We ran DFT-PBEsol on CaO₆PbSrZr (space group R3) and found that its energy of formation is -2.57 eV per atom.
When Fe₅Si (space group Cmmm) is calculated with DFT-HSE06 (remark: doubtful: it includes the strain energy of another functional's geometry), the energy of formation is 0.01 eV per atom.